rhombohedral lithium bismuth zirconium oxide (LiBiZr2O6) in R3, no. 146 was studied in GGA-PBEsol, where its volume equals 13.0 Å³ per atom.